r²SCAN+D3(BJ) predicts that WVS3Se in P3m1 (+0.5% biaxial strain in the (0001) plane) has a magnetization M of 0.15 μB/atom.